Calculations on Pb₂ZrTaO₆ (space group P4/mmm, #123) (-2.25% equibiaxial strain in (001), other strain components zero) with WC yield a computed VBM–CBM gap of 0.0 eV.

Calculations on RbKZn₂F₆ (space group P4/mmm, #123) with PBEsol yield a density of 4.519 g/cm3, a mean nearest-neighbor separation of 2.202 Å, a lattice parameter along the a axis of 4.079 Å, a c of 8.156 Å and an avg. NN distance at the Zn site (6 neighbors) of 2.039 Å.